Simulation summary

tetragonal Ba2YCr3O8 (P4/mmm) | r²SCAN+U | ε2^inter(3 eV) 2.4 | ε2^inter(5 eV) 3.1